Computed values

Br⁻ formation from gaseous GeBr₄ by electron-induced ion-pair dissociation, leaving GeBr₃⁺ was studied in ωB97M-V//ωB97X-D3(BJ) (remark: not checked against measurements), where its thermochemical onset at 0 K equals 7.87 eV.
Within ωB97M-V//ωB97X-D3(BJ), the gas-phase dissociative electron attachment e⁻ + GaMe2(NH3) → GaMe2⁻ + NH3 (remark: not checked against measurements) is found to have a thermochemical onset at 0 K of -0.45 eV.